compound	symmetry	theory	states at the Fermi level [per eV per atom]
La4Ni3Ge8	Pmm2	r²SCAN	0.41